m-ZrO₂, Rh_Zr, charge -2, spin 1/2, about C1 symmetry, nucleus: O with 3 Zr at 2.08 to 2.16 Å, 2.56 Å from the atom with the most spin by PBEsol on HSE06 geometries (remark: this charge is never the stable one) → Fermi contact hyperfine coupling a_iso of ¹⁷O -36.3 MHz, A_dip(¹⁷O) (A∥ = A_iso + 2A_dip) -4.81 MHz, CQ(¹⁷O) -0.55 MHz, N↑ − N↓ in the atom's Voronoi cell 0.042 electrons
Ge3N4 (P63/m), β-Si3N4-type structure, in tension along [0001], other stresses relaxed by r2SCAN meta-GGA → strain perpendicular to both the pulling direction and [21̄1̄0] at 1% axial extension -0.2 %, strain perpendicular to both the pulling direction and [21̄1̄0] at 2.5% axial extension -0.5 %, strain perpendicular to both the pulling direction and [21̄1̄0] at 5% axial extension -1.0 %, strain perpendicular to both the pulling direction and [21̄1̄0] at 7.5% axial extension -1.5 %, strain perpendicular to both the pulling direction and [21̄1̄0] at 10% axial extension -2.0 %, strain perpendicular to both the pulling direction and [21̄1̄0] at 12.5% axial extension -2.6 %
HfO₂ (No. 29), Al_Hf-Sc_Hf complex, charge -1, spin 1/2, about C1 symmetry, nucleus: Sc with 7 O at 2.04 to 2.57 Å, part of the defect, 2.57 Å from the atom with the most spin by PBEsol on HSE06 geometries (remark: not checked against measurements; this charge is never the stable one; the electron may be partly the host's own) → CQ(⁴⁵Sc) -17.7 MHz
initially bare rutile GeO2(110), after adsorbing 2.8 HBr per nm², 1.07 nm² cell by r2SCAN+rVV10 (remark: sensitive to the slab's thickness) → ΔE_vac vs. the unmodified surface (referenced to the potential deep in the slab) -0.29 eV
monoclinic HfO2(001) on amorphous SiO2, Si atom (bonded to 4 O at 1.58 to 1.73 Å; 2.6 Å from the defect's centre; 0.7 Å into the amorphous SiO2 from the interface) at an O vacancy (charge +2; 1.9 Å into the amorphous SiO2 from the interface) in a stack by PBEsol ΔSCF on HSE06 geometries (remark: atoms' shifts narrowly missed their lab check; one small model of the interface; includes a wider rearrangement of the stack; the frozen core made Si's shifts 12% too large in test molecules; not converged with the cell's size) → Si 2p binding energy shift relative to the average inside the defect-free amorphous SiO₂ -0.23 eV, initial-state contribution to the Si 2p core-level shift relative to the mean line position inside defect-free amorphous SiO₂ 0.27 eV
surface reaction SiH₃N(CH₃)₂(ads) → SiH₂N(CH₃)₂(ads) + H(ads) on Co/Si-terminated CoSi(100) initially covered with N(CH₃)₂ at 3.4 per nm², periodic surface cell of 1.17 square nanometres by harmonic transition-state theory on optB88-vdW//rev-vdW-DF2 (remark: the same calculation in rev-vdW-DF2 missed its lab check on clean surfaces' barriers; the layer rearranges into a higher form than its reference, and a lower one may exist; it may split as it lands; may be too fast, as any rise to the separated fragments isn't counted) → log10(k1/s⁻¹), forward step, T = 200 °C 12.6, log10(k1/s⁻¹), forward step, T = 300 °C 12.7, log10(k1/s⁻¹), forward step, T = 400 °C 12.8
Cu (Fm-3m), Zr-S pair (Zr on Cu's site and S on Cu's site), 108-site supercell, 2.56 Å apart, on lattice sites 2.53 Å apart, sharing no host neighbours by r2SCAN meta-GGA → d_min(S-Cu) 2.32 Å, S off-site displacement 0.28 Å
Zn_Si near the interface of an a-SiO₂ layer on a-InGaZnO₄ (model #2), 1.9 Å deep in the a-SiO₂ layer measured from interface 2, bonded to 4 O by TASK (remark: one site in one model; a metastable level in HSE06; includes a wider rearrangement of the stack; involves a charge at which the stack's own anions bond to each other; the same calculation in HSE06 missed its lab check) → Et − Ev (0/-1), a-InGaZnO₄ 0.54 eV